Simulation summary

Calculations on the reaction Si-H* + FeCp2 → Si-Fe(C5H5)* + CpH (ligand exchange on a hydrogen-ended surface) on H-passivated Si(100)-(2×1), each dimer atom bonded to one H (1.18 nm² cell) with HSE06-D3(BJ)//r2SCAN+rVV10 (remark: not checked against measurements) yield an adsorption energy before reaction, E(adsorbed) − E(separated) of -0.61 eV and a reaction energy from separated reactants to adsorbed products, before desorption of 1.38 eV.

With HSE06-D3(BJ)//r2SCAN+rVV10, we obtain for the reaction Ge-H* + TiCl4 → Ge-TiCl3* + HCl (ligand exchange on a hydrogen-ended surface) on Ge(111) whose outermost Ge atoms each hold one H (1.25 nm² cell) (remark: not checked against measurements) an adsorption energy before reaction, E(adsorbed) − E(separated) of -0.50 eV, a reaction energy from separated reactants to separated products of 0.51 eV, a reaction energy from separated reactants to adsorbed products, before desorption of 0.29 eV and an energy cost of desorbing the gaseous product from the surface of 0.22 eV.

Calculations on the reaction O-Cu(dmap)* + N2H4 → O-Cu(NHNH2)* + Hdmap (co-reactant's ligand exchange; following O-H* + Cu(dmap)2 → O-Cu(dmap)* + Hdmap; the grafted Cu is bonded to one O and one OH of the surface; dmap = 1-dimethylamino-2-propoxo) on α-cristobalite SiO₂(101) with single silanols (one OH per surface Si) at 4.9 per nm² (1.63 nm² cell) with RPBE//r2SCAN+rVV10 (remark: not checked against measurements; the reference surface relaxed to a lower form) yield an adsorption energy before reaction, E(adsorbed) − E(separated) of -0.38 eV, a reaction energy from separated reactants to separated products of 0.00 eV, a ΔE_rxn from the separated reactants to the separated products, at the most favourable site found of -0.31 eV, a reaction energy from separated reactants to adsorbed products, before desorption of -0.02 eV and an energy cost of desorbing the gaseous product from the surface of 0.02 eV.

With RPBE//r2SCAN+rVV10, we obtain for the etch step (*N)2(*NH)SiCl + HF(g) → (*N)(*NH)SiClF + *NH (HF breaking the Si-N back bond (to *N)) on (0001) surface of β-Si₃N₄ terminated by NH₂ (6.0 nm⁻²) and NH (6.0 nm⁻²) (1.50 nm² cell) (remark: not checked against measurements) an E_ads = E(surface + reactant) − E(surface) − E(reactant) of -0.48 eV, a product energy minus the sum of the isolated reactant energies of 0.97 eV and an energy of reaction from isolated reactants to product at the most favorable site sampled of 0.18 eV.